We ran vdW-DF-cx on Nb4N3 [Fmmm, no. 69] and found that its electronic DOS in a window of about ±0.4 eV centered on the Fermi energy is 0.401 states/eV per atom.

We ran DFT (PBEsol) on Cd2HgSe2Te [Cm, no. 8] and found that its calculated energy band gap is 0.0 eV.

We ran r2SCAN+D3(BJ)-ATM on C at the O position (C_O) (site 3 of 4) in hexagonal YInO3 [P63cm, no. 185] (1 in 18) and found that its total spin moment ms of the cell is 2 Bohr magnetons and its largest single-site spin moment (m_max) is 1.190 Bohr magnetons.

We ran r2SCAN+rVV10 on neutral P on the Br site (P_Br) in Zn2PBr [I-42d, no. 122] (32-atom cell) (remark: doubtful: the moment doesn't fit the electron count, so bands are partly filled on this k-mesh) and found that its total spin moment ms of the cell is 0.667 Bohr magnetons and its largest single-site spin moment (m_max) is 0.122 Bohr magnetons.

When the (0001) surface plane of D019 MoIr3 (4.4 Å film) is calculated with DFT (r2SCAN), the mean nearest-neighbor separation is 2.563 angstrom, the slab thickness between the outermost nuclei is 2.066 angstrom and the shortest nearest-neighbor distance is 2.563 angstrom.

When In4AlP3Sb2 [I-4m2, no. 119] is calculated with DD-RSH-CAM, the calculated largest energy gap near the Fermi level is 0.825 eV and the calculated E_gap (HOMO-LUMO) is 0.825 eV.

We ran hybrid DFT (HSE06) on Pt at the Y position (Pt_Y) in AlB2-type YB2 [P6/mmm, no. 191] (1 in 18) (remark: doubtful) and found that its energy of substitution is 2.0 eV.

We ran DFT (PBEsol) on TiV5Pt2 [P-4m2, no. 115] and found that its electronic DOS in a window of about ±0.4 eV centered on the Fermi energy is 1.097 states/eV per atom, its isotropic shear modulus μ (Hill approximation) is 108.3 GPa, its VRH Young's modulus is 280.6 GPa, its highest Γ-point phonon frequency of the simulation cell is 357.0 cm-1, its mixing enthalpy with respect to Pm-3n Ti3Pt and Pm-3n V3Pt is -9.126 meV per atom and its Poisson's ratio (Voigt–Reuss–Hill average) is 0.295.

We ran DFT (LDA) on the (100) surface of CaFeIrP2 [I-4m2] (5.8 Å film) (remark: doubtful: it includes the strain energy of another functional's geometry) and found that its surface energy per unit area is 2.0 J m-2.

We ran DFT (r2SCAN) on CaCuF6 [R-3, no. 148] and found that its unit cell dimension a is 5.016 angstrom and its c lattice constant is 14.20 angstrom.

When a thin (0001)-oriented layer of Sc4Co2Au (about 14 Å thick (on the ordered crystal's own axes), with Y for the outermost Sc) is calculated with MS1, the WF is 2.3 eV.

When a neutral H interstitial defect (H_i) in Ti6TaAlC4 [P-6m2, no. 187] (48-atom cell) is calculated with DFT (PBEsol), the electronic DOS in a window of about ±0.4 eV centered on the Fermi energy is 0.460 states/eV per atom.

When the (100) surface of BeHg2Te3 [Cmc21] (19.6 Å film) is calculated with DFT (r2SCAN), the ionization potential (IP) is 5.2 eV.

We ran MACE-MPA-0 (machine-learned potential) on Zn at the Al position (Zn_Al) in Y2Cu4AlGe3 [P-4m2, no. 115] (1 in 4) and found that its energy of substitution is 0.4 eV.

We ran DFT (LDA) on Pb at the In position (Pb_In) (site 2 of 5) in In5GaSe6 [P3m1, no. 156] (1 in 20) (remark: doubtful: it includes the strain energy of another functional's geometry) and found that its energy of substitution is 1.3 eV.

When Y substituting for Au in A15 Ta3Au [Pm-3n] (1 in 8) is calculated with r2SCAN+SOC, the electronic DOS in a window of about ±0.4 eV centered on the Fermi energy is 0.983 states/eV per atom.

When the (11-20) surface plane of MgCuP [P63mc, no. 186] (7.9 Å film) is calculated with r2SCAN+rVV10, the conduction band minimum below the vacuum level is 3.0 eV.

We ran DFT (r2SCAN) on Br at the S position (Br_S) in CsLiFeS2 [Cmme, no. 67] (1 in 12) and found that its total spin moment ms of the cell is 23 Bohr magnetons and its largest single-site spin moment (m_max) is 3.381 Bohr magnetons.

When Sn substituting for In in In4PAs2Sb [I-42m] (1 in 16) is calculated with MS-B86bl (remark: doubtful: it includes the strain energy of another functional's geometry), the energy of substitution is 0.8 eV.

We ran DFT (PBEsol) on Sc4Rh2CuZn [R-3m, no. 166] and found that its volume per atom is 17 A^3/atom.

When Y substituting for Sc in ScPdNi4 [F-43m] (1 in 4) is calculated with DFT (PBEsol), the energy of substitution is 0.3 eV.

When a neutral Cs vacancy defect (Vac_Cs) (next to 6 F) in Cs4HF3 [Pm-3m, no. 221] (32-atom cell, from the pure elements) is calculated with DFT (PBEsol), the formation energy E_f is 3.2 eV.

We ran r2SCAN+SOC on the (0 0 1) surface plane of LaSn [Cmcm, no. 63] (11.0 Å film) and found that its WF is 3.1 eV.

We ran DFT (r2SCAN) on the (11-20) surface plane of CaMgAu4In2 [R-3m, no. 166] (4.8 Å film) (remark: doubtful) and found that its WF is 3.7 eV.